First-principles data

Task: estimate the HSE result for tetragonal SrPt2GeAl in I-4m2 (remark: without LO-TO splitting).
Answer: top zone-centre optical mode 275 cm⁻¹

Task: estimate the GGA-PBEsol result for monoclinic In2Se in C2/m (remark: without LO-TO splitting).
Answer: top zone-centre optical mode 132 cm⁻¹

Task: estimate the HSE result for hcp Ir in P6_3/mmc ((11-20)-plane biaxial strain: +3.6%, cell clamped out of plane) (remark: without LO-TO splitting).
Answer: top zone-centre optical mode 133 cm⁻¹

Task: estimate the PET-OMat-S (machine-learned potential) result for triclinic Na2YLiI5Br in P1 (remark: without LO-TO splitting).
Answer: top zone-centre optical mode 212 cm⁻¹

Task: estimate the r²SCAN result for rhombohedral LaAuSeTe in R-3m (remark: without LO-TO splitting).
Answer: top zone-centre optical mode 171 cm⁻¹

Task: estimate the r²SCAN+D3(BJ) result for Ti2Sn3S10 in P-3m1 (remark: without LO-TO splitting).
Answer: top zone-centre optical mode 381 cm⁻¹

Q: What does HSE give for rhombohedral V3Mo2 in R-3m (at 6 GPa) (remark: without LO-TO splitting)?
A: The top zone-centre optical mode is 295 cm⁻¹.

Task: estimate the PET-OMat-S (machine-learned potential) result for rhombohedral SrCu4P2 in R-3m (remark: without LO-TO splitting).
Answer: top zone-centre optical mode 299 cm⁻¹

Task: estimate the r²SCAN result for Rb2ZnGeTe4 in I-42m (remark: without LO-TO splitting).
Answer: top zone-centre optical mode 232 cm⁻¹

Q: What does r²SCAN give for orthorhombic TaNb2N in Cmmm (remark: without LO-TO splitting)?
A: The top zone-centre optical mode is 686 cm⁻¹.

Q: What does GGA-PBEsol give for CaNi4O8 in R-3m (+1.5% biaxial strain in the (0001) plane, other dimensions held) (remark: without LO-TO splitting)?
A: The top zone-centre optical mode is 597 cm⁻¹.

Q: What does DFT-LDA give for Be5Ti in P6/mmm (remark: without LO-TO splitting)?
A: The top zone-centre optical mode is 792 cm⁻¹.